Calculated properties

r²SCAN run on cubic Y2O3 (Ia-3), N on O's site next to Si on Y's site, charge +2, on the Y site with 6 O at 2.25 to 2.33 Å finished: net atomic charge from Bader analysis for one Y atom 3.0 Å from the center of the defect = 2.19 e, net atomic charge from Bader analysis for one Y atom 3.2 Å from the center of the defect = 2.17 e, net atomic charge from Bader analysis for one O atom 3.4 Å from the center of the defect = -1.47 e, net atomic charge from Bader analysis for one O atom 3.5 Å from the center of the defect = -1.47 e, net atomic charge from Bader analysis for one O atom 3.6 Å from the center of the defect = -1.47 e, net atomic charge from Bader analysis for one Y atom 3.7 Å from the center of the defect = 2.21 e